Simulation summary

crystal	space group	functional	density of states within about 0.2 eV of the Fermi level [states/eV per atom]
Sc2CoAlGe	C2/m	DFT-HSE06	0.426